DFT results

Ru2IrO6 in #164 by GGA-PBEsol (remark: without LO-TO splitting) => ω_max(Γ) 599 cm^-1
SrMg2Hg2 in I4/mmm by GGA-PBEsol (remark: without LO-TO splitting) => ω_max(Γ) 240 cm^-1
BiHfZr2N4 in #10 by GGA-PBEsol (remark: without LO-TO splitting) => ω_max(Γ) 480 cm^-1
Nb4W3Mo2 in #164 by MACE-MPA-0 (machine-learned potential) (remark: without LO-TO splitting) => ω_max(Γ) 237 cm^-1